Calculated properties

Calculations on Ni2AsSb (11-20) [P-6m2] (slab thickness = 3.8 Å) with PBEsol yield a surface energy of 0.8 J/m2.
Calculations on neutral v(C) (next to 1 Mo, 2 Ta and 3 V) in MoTaV2C4 [C2/m] (32 atoms/cell) with PBEsol yield a density of states within about 0.4 eV of the Fermi level of 0.496 states/eV per atom.